{"formula": "Sr2MoWO6", "sg": "P-1", "xc": "TPSS", "mean density of states in a window of roughly ±0.4 eV centred on EF [states/eV per atom]": 0.356}
{"formula": "VAu4", "sg": "I4/mmm", "case": "(001)-plane biaxial strain: +3%", "xc": "MACE-MPA-0 (machine-learned potential)", "volume per atom [A^3/atom]": 17.4}
{"formula": "NiInSn", "sg": "Ima2", "case": "cell parameters taken from AgInSn", "xc": "HSE06", "mean density of states in a window of roughly ±0.2 eV centred on EF [states/eV per atom]": 0.496}
{"formula": "AlGaSSe2", "sg": "Cc", "xc": "MACE-MPA-0 (machine-learned potential)", "formation energy from the elements [eV/atom]": -0.76}